crystal & symmetry & theory & formation energy [eV atom⁻¹] \\
\hline
tetragonal TiNiPd$_{2}$ & P4/mmm & r2SCAN & -0.54 \\